First-principles data

Within r2SCAN+rVV10 with HSE06 band edges, interstitial copper (Cuᵢ) in triclinic ordered GeSe₀.₂₅S₀.₇₅ (space group P1̄, no. 2) (ordered alloy, at the chemical-potential limit that minimizes the defect formation energy, μ_Cu = -0.37 eV referenced to the element) (remark: a lower state may be missing; not checked against measurements) is found to have a formation energy with Fermi level at valence band top (charge +3) of 1.11 eV, a formation energy with Fermi level at valence band top (charge +1) of 0.35 eV, a formation energy with Fermi level at valence band top (charge 0) of 1.59 eV, a formation energy with Fermi level at valence band top (charge -1) of 2.56 eV and a formation energy with Fermi level in mid gap of 1.16 eV.
Within r2SCAN with HSE06 band edges, Bi replacing Al in GaAl7N8 (space group Cm) (at the 4b lattice site of an ordered alloy, with 4 nitrogen neighbours averaging 1.89 Å from the site, grown to favour this defect most, with bismuth at a chemical potential of 0 eV and aluminum at -2.23 eV, taking the pure elements as zero) (remark: the defect may not keep this charge in a larger cell; an unsure finite-size correction; not checked against measurements) is found to have a formation energy with Fermi level at valence band top (charge -4) of 26.84 eV.
Within r2SCAN+rVV10 with HSE06 band edges, tin replacing selenium (Sn_Se) in tetragonal ordered Mg₀.₅Zn₀.₅Se (space group P4̄m2, no. 115) (alloy with ordered site occupancies, growth conditions best suited to forming the defect, μ_Sn − μ_Sn(elemental) = 0 eV, μ_Se − μ_Se(elemental) = -1.66 eV) (remark: not checked against measurements) is found to have a formation energy with Fermi level at valence band top (charge +2) of 0.78 eV, a formation energy with Fermi level at valence band top (charge +1) of 1.57 eV, a formation energy with Fermi level at valence band top (charge 0) of 2.89 eV, a formation energy with Fermi level at valence band top (charge -1) of 4.92 eV, a formation energy with Fermi level at valence band top (charge -2) of 8.21 eV and a formation energy with Fermi level in mid gap of 2.89 eV.
Within r2SCAN with HSE06 band edges, cobalt replacing gallium (Co_Ga) in CuAu-ordered Ga₀.₅Al₀.₅As (space group P4̄m2, no. 115) (alloy with ordered site occupancies, growth conditions best suited to forming the defect, μ_Co − μ_Co(elemental) = -0.17 eV, μ_Ga − μ_Ga(elemental) = -0.56 eV) (remark: not checked against measurements) is found to have a formation energy with Fermi level at valence band top (charge 0) of 1.70 eV, a formation energy with Fermi level at valence band top (charge -1) of 1.92 eV, a formation energy with Fermi level at valence band top (charge -2) of 3.89 eV and a formation energy with Fermi level in mid gap of 1.00 eV.
Within HSE06, As on Se's site in alpha-GeSe (space group Pnma) (with the pure elements as reservoirs) (remark: not checked against measurements) is found to have a formation energy with Fermi level at valence band top (charge +1) of 1.46 eV.
Within r2SCAN+rVV10 with HSE06 band edges + a polaron self-interaction correction, lithium replacing magnesium (Li_Mg) in cubic ordered Mg₀.₇₅Cd₀.₂₅Te (space group P4̄3m, no. 215) (alloy with ordered site occupancies, growth conditions best suited to forming the defect, μ_Li − μ_Li(elemental) = -1.72 eV, μ_Mg − μ_Mg(elemental) = -1.96 eV) (remark: not checked against measurements) is found to have a formation energy with Fermi level at valence band top (charge 0) of 1.08 eV.
Manganese replacing germanium (Mn_Ge) in cristobalite-like GeSe₂ (space group I4̄2d, no. 122) (best-case growth conditions for incorporation, μ_Mn = -1.79 eV and μ_Ge = -0.51 eV with the elemental standard states as zero) was studied in r2SCAN+rVV10 with HSE06 band edges (remark: the defect may not keep this charge in a larger cell; not checked against measurements), where its formation energy with Fermi level at valence band top (charge +2) equals 1.64 eV.
Chromium replacing zinc (Cr_Zn) in cubic ordered Mg₀.₁₂₅Zn₀.₈₇₅Se (space group F4̄3m, no. 216) (ordered alloy, 4b site with 4 Se nearest neighbors at an average distance of 2.47 Å, under the growth conditions most favorable for the defect, Δμ_Cr = 0 eV and Δμ_Zn = -0.23 eV relative to the elemental phases) was studied in r2SCAN with HSE06 band edges (remark: not checked against measurements), where its formation energy with Fermi level at valence band top (charge +2) equals -0.09 eV, its formation energy with Fermi level at valence band top (charge +1) equals 0.02 eV, its formation energy with Fermi level at valence band top (charge 0) equals 0.86 eV, its formation energy with Fermi level at valence band top (charge -1) equals 2.95 eV and its formation energy with Fermi level in mid gap equals 0.86 eV.
Within r2SCAN with HSE06 band edges, interstitial Cu in Ga7AlAs8 (space group F-43m) (an ordered alloy, in the growth that favours it most, with chemical potentials relative to the elements of 0 eV for Cu) (remark: a lower state may be missing; not checked against measurements) is found to have a formation energy with Fermi level at valence band top (charge +1) of 0.89 eV and a formation energy with Fermi level in mid gap of 1.63 eV.
Within r2SCAN with HSE06 band edges, gold replacing aluminum (Au_Al) in monoclinic ordered Sc₀.₁₂₅Al₀.₈₇₅N (space group Cm, no. 8) (ordered alloy, Wyckoff position 2a, neighbors: 4 N, mean distance 1.91 Å, optimal growth conditions for incorporation on this site, element-referenced chemical potentials Au: 0 eV, Al: -2.23 eV) (remark: the host itself is unstable; the chemical potentials are unsure; not checked against measurements) is found to have a formation energy with Fermi level at valence band top (charge +2) of 3.83 eV, a formation energy with Fermi level at valence band top (charge +1) of 4.35 eV, a formation energy with Fermi level at valence band top (charge 0) of 5.75 eV, a formation energy with Fermi level at valence band top (charge -1) of 7.85 eV, a formation energy with Fermi level at valence band top (charge -2) of 10.52 eV and a formation energy with Fermi level at valence band top (charge -3) of 16.50 eV.
Interstitial silver (Agᵢ) in ordered Hf₀.₅Zr₀.₅O₂ (space group P1̄, no. 2) (ordered alloy, at the chemical-potential limit that minimizes the defect formation energy, μ_Ag = 0 eV referenced to the element) was studied in r2SCAN with HSE06 band edges (remark: a lower state may be missing; an unsure finite-size correction; not checked against measurements), where its formation energy with Fermi level at valence band top (charge +3) equals -1.48 eV.
Iridium replacing germanium (Ir_Ge) in rutile GeO₂ (best-case growth conditions for incorporation, μ_Ir = -0.66 eV and μ_Ge = -3.25 eV with the elemental standard states as zero) was studied in r2SCAN with HSE06 band edges (remark: not checked against measurements), where its formation energy with Fermi level at valence band top (charge +2) equals -1.43 eV, its formation energy with Fermi level at valence band top (charge +1) equals -1.02 eV, its formation energy with Fermi level at valence band top (charge 0) equals 0.69 eV, its formation energy with Fermi level at valence band top (charge -1) equals 3.76 eV and its formation energy with Fermi level in mid gap equals 0.69 eV.
Sulfur replacing tellurium (S_Te) in alpha-Bi₂Te₃ (site 6c, coordination Bi ×3, Te ×2, d_avg = 3.36 Å, growth conditions minimizing the defect's E_form, μ_S − μ_S(element) = -0.35 eV, μ_Te − μ_Te(element) = 0 eV) was studied in r2SCAN+rVV10 with HSE06 band edges (remark: the defect may not keep this charge in a larger cell; not checked against measurements), where its formation energy with Fermi level at valence band top (charge -2) equals 3.01 eV.
Within HSE06, interstitial manganese (Mnᵢ) in 2H-WSe₂ (Δμi = 0 for all elements, relative to the elemental phases) (remark: a lower state may be missing; a hybrid suits this metal reservoir poorly; not checked against measurements) is found to have a formation energy with Fermi level at valence band top (charge +2) of -0.18 eV.
Within r2SCAN with HSE06 band edges, magnesium replacing zinc (Mg_Zn) in cubic ZnS (best-case growth conditions for incorporation, μ_Mg = -1.39 eV and μ_Zn = 0 eV with the elemental standard states as zero) (remark: not checked against measurements) is found to have a formation energy with Fermi level at valence band top (charge 0) of 0.17 eV and a formation energy with Fermi level in mid gap of 0.17 eV.
Within r2SCAN with HSE06 band edges, palladium replacing zinc (Pd_Zn) in cubic ordered Mg₀.₂₅Zn₀.₇₅Se (space group P4̄3m, no. 215) (alloy with ordered site occupancies, growth conditions best suited to forming the defect, μ_Pd − μ_Pd(elemental) = -0.17 eV, μ_Zn − μ_Zn(elemental) = -1.09 eV) (remark: not checked against measurements) is found to have a formation energy with Fermi level at valence band top (charge +1) of 1.01 eV, a formation energy with Fermi level at valence band top (charge 0) of 1.63 eV, a formation energy with Fermi level at valence band top (charge -1) of 3.16 eV, a formation energy with Fermi level at valence band top (charge -2) of 5.82 eV and a formation energy with Fermi level in mid gap of 1.63 eV.